Computed values

At the r²SCAN with spin–orbit coupling level, holes in ordered Bi₂Te₀.₅S₂.₅ (#12) (remark: The undoped crystal's own electrons and holes change the coefficient by 10 μV/K or more up to 10¹⁸ per cm³ at 300 K, up to 10²⁰ at 600 K and up to 10²⁰ at 900 K, and the second set's often at heavier doping and lower temperature too. Those values, of which some even have their sign reversed, hang on the gap, and on giving electrons and holes the same relaxation time. r2SCAN usually makes a gap too narrow. HSE06 gives these bands a gap of 0.33 eV) shows a Seebeck coefficient at 300 K (doping 1e+18 per cm³) of 356 μV/K, a Seebeck coefficient at 300 K (doping 1e+19 per cm³) of 336 μV/K, a Seebeck coefficient at 300 K (doping 1e+20 per cm³) of 162 μV/K and a Seebeck coefficient at 300 K (doping 1e+21 per cm³) of 45 μV/K.

At the r²SCAN level, RaN₂ (radium nitride) (#15) shows a rms displacement at 298 K (Ra, a) of 0.095 Å, a rms displacement at 298 K (Ra, b) of 0.093 Å, a rms displacement at 298 K (Ra, c) of 0.105 Å, a rms displacement at 298 K (N, a) of 0.109 Å, a rms displacement at 298 K (N, b) of 0.106 Å and a rms displacement at 298 K (N, c) of 0.117 Å.

According to r²SCAN, zinc metavanadate (#60) (T/K = 300) has a median free path (heat carriers) of 13 nm, a median speed (heat carriers) of 3.4 km/s and a median lifetime (heat carriers) of 3.4 ps.

At the r²SCAN+rVV10 and r²SCAN level, C₆H₁₅NO₈ (#4) shows an elastic constant (C11) of 29.4 GPa, an elastic constant (C12) of 20.6 GPa, an elastic constant (C13) of 14.8 GPa, an elastic constant (C22) of 84.1 GPa, an elastic constant (C23) of 12.3 GPa and an elastic constant (C33) of 28.8 GPa.

According to r²SCAN+U, MgFeTi4O10 (Amm2) has an energy above hull of 1 meV/atom and a density of 3.89 g/cm³. Experiment gives Mg0.5Fe0.5Ti2O5 (alloy, pseudobrookite, Cmcm) a density of 3.904 g/cm³ (X-ray).

At the r²SCAN+rVV10 level, nickel thiophosphate (#12) (T/K = 300) shows a lattice thermal conductivity of 9.3 W/(m K), an isotopically pure lattice thermal conductivity of 9.4 W/(m K), a lattice thermal conductivity in 100 nm grains of 5.5 W/(m K), a lattice thermal diffusivity of 4.9 mm²/s, an isochoric heat capacity of 1.90 MJ/(m³ K) and a heat capacity weighted anharmonic linewidth percent of frequency of 1.0.

According to r²SCAN, antifluorite Mg2Sn (Fm-3m) (at 300 K) has a frequency below which heat is carried (50%) of 63 cm-1 and a frequency below which heat is carried (90%) of 185 cm-1.

At the r²SCAN+U level, PbMnO(BO3) (Pnma) shows a rms displacement along one axis at 298 K (Pb) of 0.098 Å, a rms displacement along one axis at 298 K (Mn) of 0.077 Å, a rms displacement along one axis at 298 K (B) of 0.085 Å and a rms displacement along one axis at 298 K (O) of 0.097 Å.

At the r²SCAN with spin–orbit coupling level, electrons in Ba1 Ca1 O6 Se1 Sr1 (#216) shows a Seebeck coefficient at 600 K (doping 1e+18 per cm³) of -515 μV/K, a Seebeck coefficient at 600 K (doping 1e+19 per cm³) of -320 μV/K, a Seebeck coefficient at 600 K (doping 1e+20 per cm³) of -151 μV/K and a Seebeck coefficient at 600 K (doping 1e+21 per cm³) of -90 μV/K.

According to r²SCAN and r²SCAN+rVV10, wurtzite aluminum antimonide (remark: signs depend on the cell's orientation) has a Pockels coefficient (r33) of -2.01 pm/V, a Pockels coefficient (r13) of 0.75 pm/V and a Pockels coefficient (r51) of 0.72 pm/V.

At the HSE06 with spin–orbit coupling level, magnesium germanium arsenide (#122) shows a undoped Seebeck coefficient with scattering by density of states (900 K) of -793 μV/K.

At the r²SCAN level, BaMg₄Si₃ (barium magnesium silicide) (#123) shows a highest mode slope of 9.7 cm-1/GPa, a highest mode Gruneisen parameter of 1.38, a least Gruneisen parameter of modes from 50 cm-1 of 0.8 and a bulk modulus of 55 GPa.

According to r²SCAN with spin–orbit coupling, Tc₂P₃ (technetium phosphide) (#12) (remark: The undoped crystal's own electrons and holes change the coefficient by 10 μV/K or more up to 10²¹ per cm³ at 300 K, up to 10²¹ at 600 K and up to 10²¹ at 900 K, and the second set's often at heavier doping and lower temperature too. Those values hang on the overlap, and on giving electrons and holes the same relaxation time. r2SCAN can close a real gap. HSE06 gives these bands no gap) has a undoped conductivity over relaxation time (best conducting, 300 K) of 210 ×10¹⁸ per Ω m s, a undoped conductivity over relaxation time (best conducting, 600 K) of 210 ×10¹⁸ per Ω m s, a undoped conductivity over relaxation time (best conducting, 900 K) of 210 ×10¹⁸ per Ω m s, a undoped conductivity over relaxation time (second, 300 K) of 110 ×10¹⁸ per Ω m s, a undoped conductivity over relaxation time (second, 600 K) of 120 ×10¹⁸ per Ω m s and a undoped conductivity over relaxation time (second, 900 K) of 120 ×10¹⁸ per Ω m s.

According to r²SCAN, CuAlSnS₄ (copper aluminum tin sulfide) (#74) (T/K = 300) has a lattice thermal conductivity within one 100 nm grain (a) of 3.4 W/(m K), a lattice thermal conductivity within one 100 nm grain (b) of 3.2 W/(m K) and a lattice thermal conductivity within one 100 nm grain (c) of 2.7 W/(m K).

According to r²SCAN, Y2Ni2Ga (Immm) has an electron phonon coupling lambda of 0.39, a three lowest branches share of lambda of 30 %, a superconducting temperature of 0.21 K, a superconducting temperature anisotropic of 0.23 K, a superconducting temperature by McMillan's formula of 0.24 K and a superconducting temperature by Allen and Dynes formula of 0.24 K.

At the HSE06 with spin–orbit coupling level, holes in barium dititanate (#62) (remark: The holes are so heavy that they may hop rather than move in bands, which the calculation assumes) shows a Seebeck coefficient at 300 K (doping 1e+18 per cm³) of 766 μV/K, a Seebeck coefficient at 300 K (doping 1e+19 per cm³) of 567 μV/K, a Seebeck coefficient at 300 K (doping 1e+20 per cm³) of 369 μV/K and a Seebeck coefficient at 300 K (doping 1e+21 per cm³) of 169 μV/K.